DFT results

(0 0 1)-oriented Zr$_{2}$TiN$_{2}$ surface (#12), 11.3-Å-thick slab
functional: HSE06
density of states within about 0.2 eV of the Fermi energy: 0.407 states/eV per atom

Sc2PtPd, (110) film, about 9 Å thick
functional: PBEsol
remark: doubtful
density of states within about 0.2 eV of the Fermi energy: 0.595 states/eV per atom